Simulation summary

GFN1-xTB (tight binding) gives Si4SnGe3 (space group Pm) an energy of mixing from SiGe and SiSn in the Pm structure of -45.77 meV/atom.